Simulation summary

[r2SCAN shifted to the HSE06 gap] Li5USe5 in C2/m: computed absorption onset energy minus bandgap = 0.07 eV, photon energy at which the direct absorption coefficient reaches 10 μm⁻¹ = 2.09 eV, α_direct at λ = 589 nm = 12 per μm, limiting efficiency of a 0.5-micrometre-thick solar cell based on the direct absorption spectrum = 21.9 %
[DFT-r2SCAN] Rb8Au5Cl in I-4: 4p-projected electron count per Rb site in the occupied bands = 6.0, band center ε_4p − E_F of occupied Rb states = -13.24 eV, 5d-projected electron count per Au site in the occupied bands = 9.9, band center ε_5d − E_F of occupied Au states = -4.26 eV, 3p-projected electron count per Cl site in the occupied bands = 5.8, band center ε_3p − E_F of occupied Cl states = -5.27 eV